Calculated properties

r2SCAN meta-GGA run on Ca2LaIr9 [R-3m] finished: bare Drude plasma energy = 2.82 eV, minimum unscreened plasma energy over polarizations = 2.46 eV, lowest bulk plasmon energy = 22.69 eV, localized surface plasmon resonance quality factor −ε1/ε2 at 633 nm = 0.34, fraction of incident sunlight absorbed by an opaque specimen = 32 %, daylight transmittance of a 10 nm film = 15 %
r2SCAN meta-GGA run on Hf2NiAu3Al2 [P3m1] finished: bare Drude plasma energy = 3.26 eV, minimum unscreened plasma energy over polarizations = 2.06 eV, lowest bulk plasmon energy = 14.09 eV, fraction of incident sunlight absorbed by an opaque specimen = 50 %, daylight transmittance of a 10 nm film = 26 %, width of the hyperbolic region = 0.06 eV
r2SCAN meta-GGA run on CaYGa3 [Cmcm] finished: bare Drude plasma energy = 3.46 eV, minimum unscreened plasma energy over polarizations = 2.04 eV, lowest bulk plasmon energy = 13.24 eV, fraction of incident sunlight absorbed by an opaque specimen = 50 %, daylight transmittance of a 10 nm film = 27 %, width of the hyperbolic region = 0.00 eV
r²SCAN+rVV10 run on CuGe2Se4 [P-42m] finished: bare Drude plasma energy = 3.41 eV, minimum unscreened plasma energy over polarizations = 2.57 eV, lowest bulk plasmon energy = 1.07 eV, transparency window width above the plasmon energy = 0.00 eV, fraction of incident sunlight absorbed by an opaque specimen = 67 %, daylight transmittance of a 10 nm film = 57 %
r2SCAN meta-GGA run on Sr2AgIn3Sn4 [P-4m2] finished: bare Drude plasma energy = 4.67 eV, minimum unscreened plasma energy over polarizations = 1.62 eV, lowest bulk plasmon energy = 11.31 eV, fraction of incident sunlight absorbed by an opaque specimen = 39 %, daylight transmittance of a 10 nm film = 19 %, width of the hyperbolic region = 0.38 eV
r2SCAN meta-GGA run on ScHf3N4 [Pm-3m] finished: bare Drude plasma energy = 8.09 eV, lowest bulk plasmon energy = 2.99 eV, transparency window width above the plasmon energy = 0.15 eV, localized surface plasmon resonance quality factor −ε1/ε2 at 633 nm = 9.8, fraction of incident sunlight absorbed by an opaque specimen = 12 %, daylight transmittance of a 10 nm film = 75 %
r2SCAN meta-GGA run on Ca6Au5P [Immm] finished: bare Drude plasma energy = 3.77 eV, minimum unscreened plasma energy over polarizations = 2.87 eV, lowest bulk plasmon energy = 10.82 eV, localized surface plasmon resonance quality factor −ε1/ε2 at 633 nm = 0.42, fraction of incident sunlight absorbed by an opaque specimen = 41 %, daylight transmittance of a 10 nm film = 39 %
r2SCAN meta-GGA run on PtInGe [P4/nmm] finished: bare Drude plasma energy = 5.94 eV, minimum unscreened plasma energy over polarizations = 5.46 eV, lowest bulk plasmon energy = 14.09 eV, localized surface plasmon resonance quality factor −ε1/ε2 at 633 nm = 0.86, fraction of incident sunlight absorbed by an opaque specimen = 31 %, daylight transmittance of a 10 nm film = 32 %
r2SCAN meta-GGA run on Sr2PtZn3Ga4 [P-4m2] finished: bare Drude plasma energy = 5.48 eV, minimum unscreened plasma energy over polarizations = 3.87 eV, lowest bulk plasmon energy = 12.44 eV, localized surface plasmon resonance quality factor −ε1/ε2 at 633 nm = 0.88, fraction of incident sunlight absorbed by an opaque specimen = 33 %, daylight transmittance of a 10 nm film = 33 %
r2SCAN meta-GGA run on MgPd2In3 [Cmcm] finished: bare Drude plasma energy = 4.37 eV, minimum unscreened plasma energy over polarizations = 2.59 eV, lowest bulk plasmon energy = 11.79 eV, localized surface plasmon resonance quality factor −ε1/ε2 at 633 nm = 0.56, fraction of incident sunlight absorbed by an opaque specimen = 32 %, daylight transmittance of a 10 nm film = 22 %
r2SCAN meta-GGA run on La4MgZn [P4/mmm] finished: bare Drude plasma energy = 3.26 eV, minimum unscreened plasma energy over polarizations = 2.79 eV, lowest bulk plasmon energy = 10.63 eV, localized surface plasmon resonance quality factor −ε1/ε2 at 633 nm = 0.34, fraction of incident sunlight absorbed by an opaque specimen = 35 %, daylight transmittance of a 10 nm film = 22 %
r2SCAN meta-GGA run on Sr2CuNiN2 [Pmmm] finished: bare Drude plasma energy = 3.02 eV, minimum unscreened plasma energy over polarizations = 0.89 eV, interband absorption edge = 0.45 eV, fraction of incident sunlight absorbed by an opaque specimen = 64 %, daylight transmittance of a 10 nm film = 59 %, width of the hyperbolic region = 1.38 eV
r2SCAN meta-GGA run on Hf2Nb2Al3 [P6/mmm] finished: bare Drude plasma energy = 3.81 eV, minimum unscreened plasma energy over polarizations = 3.66 eV, lowest bulk plasmon energy = 18.44 eV, localized surface plasmon resonance quality factor −ε1/ε2 at 633 nm = 0.11, fraction of incident sunlight absorbed by an opaque specimen = 37 %, daylight transmittance of a 10 nm film = 17 %
r2SCAN meta-GGA run on Hf3Ni2AuZn3 [P-62m] finished: bare Drude plasma energy = 3.74 eV, minimum unscreened plasma energy over polarizations = 2.58 eV, lowest bulk plasmon energy = 14.29 eV, fraction of incident sunlight absorbed by an opaque specimen = 44 %, daylight transmittance of a 10 nm film = 14 %, width of the hyperbolic region = 0.00 eV
r2SCAN meta-GGA run on CaY4Zn5 [P4/mmm] finished: bare Drude plasma energy = 3.83 eV, minimum unscreened plasma energy over polarizations = 3.23 eV, lowest bulk plasmon energy = 12.75 eV, fraction of incident sunlight absorbed by an opaque specimen = 46 %, daylight transmittance of a 10 nm film = 29 %, width of the hyperbolic region = 0.00 eV
r2SCAN meta-GGA run on ZrCu4Ge2 [P42/mnm] finished: bare Drude plasma energy = 4.01 eV, minimum unscreened plasma energy over polarizations = 3.92 eV, lowest bulk plasmon energy = 16.87 eV, fraction of incident sunlight absorbed by an opaque specimen = 43 %, daylight transmittance of a 10 nm film = 27 %, width of the hyperbolic region = 0.00 eV